DFT results

Formula, Space group, Case, Functional, Remark, Result
(O2)_i in a-InGaZnO4 (3 K/ps quench), -, "site by a void, relaxed structure for q = 0: triplet O2, zero metal coordination on each O", DFT-r2SCAN, "a learned potential made the glass; not checked against measurements, and a related check on crystals missed; one site in one model", effective electron–electron correlation energy U 0.17 eV
2×1-reconstructed Si(100) slab with both atoms of every dimer singly H-terminated, -, "C atom (in C10H10Ni; bonded to H, 2 C and Ni; one of 8 alike) of reacted NiCp2 (inserted into a surface Si-Si bond), at a coverage of 0.85/nm²", HSE06 ΔSCF on r2SCAN+rVV10 geometries, "its lab check passed, but had no case like this; other products may be lower", "C 1s core-level binding energy (CLBE, from the surface's pre-adsorption vacuum level, aligned to one measured peak) 289.28 eV"
extra Si atom adsorbed on the terminating Si layer of MnP-type PdSi(011), -, "without reconstruction, thermodynamically most stable termination", DFT-r2SCAN, not checked against measurements; this ideal face wouldn't be stable in equilibrium, "ν_0 along [100] from the Vineyard formula 18 THz; unstable-mode frequency at the saddle point, [100] hop (magnitude) 2.2 THz"
zinc-blende GaP, F-43m, "vacancy of Ga, charge -1, spin 1, about C3v symmetry, nucleus: P with 4 Ga at 2.36 to 2.37 Å, 3.91 Å from the atom with the most spin, mean of 3 alike", DFT-HSE06, the isotropic part lacks core polarization, "³¹P isotropic hyperfine interaction a_iso 9.98 MHz; anisotropic part of the ³¹P hyperfine tensor, (A∥ − a_iso)/2 5.82 MHz"
a free-standing (001) film of 6 cation layers cut from polar orthorhombic (Pca21) HfO2, -, "polar axis c, at -1.5% biaxial strain, with 1 × (OH⁻ added on the positive face and H⁺ added on the negative face) per 25 Å² cell", LDA on r2SCAN+rVV10 geometries, "not checked against measurements; rough, as the bare film leaves this phase", E_ads per charge pair put on the faces of the bare film by taking up H2O (negative if favourable) -1.520 eV
titanium disilicide, "Cmcm, no. 63", diffusion of interstitial O, r2SCAN+rVV10 on rescaled r2SCAN geometries, not checked against measurements; reaching this path from the most stable site may cost more, E_m along [001] (no ZPE) 0.70 eV; ZPE-corrected migration barrier in the [001] direction (ZPE from r2SCAN) 0.67 eV
copper dialuminide, "I4/mcm, no. 140", "anti-site disordering, degree of long-range order η = -0.01, 1 for perfect order, 0 for a random alloy, no lattice vibrations, isotropic average", LDA + Kubo-Greenwood on PBEsol geometries, "not checked against measurements; the lattice partly rebuilt itself on relaxing; a cell changed shape, which a film might not allow", residual resistivity ρ_0 42.1 micro-ohm cm
Sr2Cu2O5, "Pbam, no. 55", r2SCAN-optimized geometry with lattice parameters c < a < b, r2SCAN+SOC + Boltzmann transport with a constant mean free path, "the same calculation in r2SCAN missed its lab check; it has a gap, or nearly one, in some functional, so may be no metal; the mean Hall coefficient's sign depends on the scattering that is assumed; so anisotropic that a polycrystal's value can lie far from the mean", "ordinary low-field Hall coefficient R_H for B ∥ a at 295 K (negative for electrons) -14.6 ×10⁻¹⁰ m³/C; ordinary Hall coefficient for B ∥ b and ω_cτ ≪ 1 at 295 K (R_H < 0 for electrons) -6.10 ×10⁻¹⁰ m³/C; low-field ordinary Hall coefficient R_H at 295 K for B ∥ c 52.3 ×10⁻¹⁰ m³/C; ordinary Hall coefficient R_0 in the weak-field limit at 295 K, averaged over directions (negative for electron-like carriers) 10.5 ×10⁻¹⁰ m³/C"
the gas-phase reaction Ba(acac)2 → Ba(acac) + acac, -, acac: acetylacetonato, a collision-limit estimate on ωB97M(2)//PBE0-D3(BJ), not checked against measurements, upper bound on log10(k∞/s⁻¹) at 200 °C -31.9; upper bound on log10(k∞/s⁻¹) at 300 °C -22.8; upper bound on log10(k∞/s⁻¹) at 400 °C -16.4
pristine Co(0001), -, "N atom (in N2; bonded to N, and to Co of the surface) of reacted N2O (split into N2 (on Co) and O (on Co)), at a coverage of 1.19/nm²", PBEsol ΔSCF on r2SCAN+rVV10 geometries, other products may be lower, N 1s core-electron binding energy (CEBE) from E_F on a scale anchored to one measured line 400.22 eV
the gas-phase abstraction SiH(CH3)3 + O → Si(CH3)3 + OH, -, -, transition-state theory with Eckart tunneling on PBE0-D3(BJ)//ωB97X-D3(BJ), a lower saddle may exist, log10 of the bimolecular rate constant in cm³/(molecule·s) at 100 °C (high-pressure limit) -9.3; log10 of the bimolecular rate constant in cm³/(molecule·s) at 200 °C (high-pressure limit) -9.4; log10 of the bimolecular rate constant in cm³/(molecule·s) at 300 °C (high-pressure limit) -9.5; log10 of the bimolecular rate constant in cm³/(molecule·s) at 400 °C (high-pressure limit) -9.7
c-boron nitride, -, "interstitial H, charge 0, spin 1/2, about C3v symmetry, nucleus: B with 4 N at 1.56 to 1.58 Å, 2.59 Å from the atom with the most spin, mean of 6 alike", DFT-HSE06, in a test radical the isotropic part was over 25% off the all-electron value, ¹¹B Fermi contact term A_iso 4.11 MHz; dipolar hyperfine coupling T of ¹¹B (A∥ = a_iso + 2T) 0.95 MHz
AlCp adsorbed on Al/Co-terminated CoAl(110), -, -, rev-vdW-DF2, -, "d_min(Al–Co), adsorbate Al to surface Co 2.39 Å; shortest adsorbate-surface Al-Al bond length 2.80 Å; longest Al–C bond in the adsorbed species 2.26 Å; max. C-C bond length (adsorbate) 1.43 Å"
O adlayer on the Si-terminated t-WSi2(112) surface, -, in-plane cell area 1.24 nm², r2SCAN+rVV10//rev-vdW-DF2, not checked against measurements, "mean formation energy per adsorbate at 0.8 per nm², against O2(g) -3.56 eV"
an uncharged 180° domain wall in an SnS-type monolayer of GeSe, -, "started on a row with an upper metal, two walls per 10 cells", DFT (LDA), "not checked against measurements; the walls overlap; the wall may be at a saddle, and functionals differ widely", DW energy E_DW (negative if the striped state is preferred) 29.51 meV/Å; polar displacement ratio u_max/u_0 (peak between walls over uniform layer) 0.80
polar orthorhombic (Pca21) ZrO2 with Ba on 6.25% of the cation sites and compensating vacancies on 3.12% of the O sites, -, "(111) film at +2% biaxial strain, one quasi-random Zr30Ba2O62 cell, single domain, axis 1 the long one and 3 along the polarization as counted from fluorite", DFT (LDA), not checked against measurements; the polar phase is strongly distorted, C11 292 GPa; C22 332 GPa; C33 338 GPa; C23 98 GPa; C13 88 GPa; C12 100 GPa
B3 aluminum phosphide, -, "Be dopant on an Al site, defect charge -1, concentration 1e20 cm⁻³, carrier-phonon scattering not included", r2SCAN + T-matrix and Boltzmann transport, this method missed its lab check on dopants that give free carriers; the defect's scattering is probably a little low, mean defect scattering rate of 1 THz phonons 0.017 ns⁻¹; mean defect scattering rate of 1.5 THz phonons 0.097 ns⁻¹; mean defect scattering rate of 2 THz phonons 0.35 ns⁻¹; mean defect scattering rate of 3 THz phonons 2.6 ns⁻¹; mean defect scattering rate of 4 THz phonons 14 ns⁻¹; mean defect scattering rate of 6 THz phonons 54 ns⁻¹
hydroxylated α-Al2O3(0001) with 15.3 bridging OH/nm², -, "reaction O-AlMe2* + O3 → O-AlMe(CH2-OOOH)* (oxidant's insertion; following O-H* + AlMe3 → O-AlMe2* + CH4; the grafted Al is bonded to one O and one OH of the surface), A = 1.37 nm² per surface cell", transition-state theory on HSE06-D3(BJ)//r2SCAN+rVV10, not checked against measurements; a higher saddle may lie on the way; one determinant describes ozone poorly, "base-10 logarithm of the per-site rate (s⁻¹, per free site) of barrier crossing from the gas at 1 Torr and 100 °C 0.8; base-10 logarithm of the per-site rate (s⁻¹, per free site) of barrier crossing from the gas at 1 Torr and 200 °C 1.1; base-10 logarithm of the per-site rate (s⁻¹, per free site) of barrier crossing from the gas at 1 Torr and 300 °C 1.3; base-10 logarithm of the per-site rate (s⁻¹, per free site) of barrier crossing from the gas at 1 Torr and 400 °C 1.6"
H-for-S substitution in a freestanding 2H-phase MoS2 monolayer, -, -, DFT-HSE06, "such sites, shapes and spins missed their lab check", "net spin magnetic moment (q = -1) 2 μ_B; distance from H to the nearest Mo atom, charge state q = -1 2.02 Å; Bader charge of the H atom in charge state -1 -0.38 e"
non-crystalline SiO2 with 4.1 surface OH groups per square nanometer, -, "reaction Si(nBu)(OH)3 → C4H11O3Si* + H* (by O-H scission, opening one of the surface's Si-O bonds; Si(nBu)(OH)3 = butyltrihydroxysilane), at a gas pressure of 10 Pa, in a 1.45 nm² simulation cell", transition-state theory on HSE06-D3(BJ)//r2SCAN+rVV10, r2SCAN+rVV10 missed its lab check on sticking probabilities; one patch of a glass that a learned potential made; the slab has a lower form, "Arrhenius activation energy referenced to the adsorbed state at 250 °C 0.87 eV; log10 of the forward rate constant from the adsorbed state (s⁻¹) at 250 °C 5.0; log10 of the backward rate constant (s⁻¹) at 250 °C 1.7; log10 of the site-normalised forward rate (s⁻¹) at 250 °C, reverse step neglected 2.3"
fcc Ir(111)-(1×1)-H surface (one adatom per cell), -, minimal surface repeat unit, r2SCAN + Boltzmann transport, this method missed its lab check; the layer's order was imposed; the layer has no moiré or disorder to scatter from, "1 − p, with p the Fuchs specularity parameter (0 for specular reflection) 0.452; (ρ − ρ_bulk)·d per surface of a thick film 2.65 μΩ cm nm"
gas-phase dissociative ionization e⁻ + MoO2Cl(NEt2) → MoO2Cl + NEt2⁺ (rearranged) + 2 e⁻, -, -, r2SCAN-D4//ωB97X-D3(BJ), not checked against measurements, thermodynamic threshold energy at 0 K 8.89 eV
clean GaAs(001) beta2(2x4), -, "reaction As4(g) → As4* (adsorption of a growth species), A = 2.55 nm² per surface cell", rev-vdW-DF2//r2SCAN+rVV10, not checked against measurements, adsorption energy (negative values indicate binding) -0.85 eV
missing germanium atom near the interface of pseudomorphic Si0.75Ge0.25 on Si(001), -, "in the Si0.75Ge0.25, 4.9 Å away from interface 1, site bonded to 1 germanium and 3 silicon atoms", TASK, one site in one model; the same calculation in HSE06 missed its lab check, "ε(0/-1) − E_VBM, Si0.75Ge0.25 0.38 eV; ε(-1/-2) − E_VBM, Si0.75Ge0.25 0.55 eV"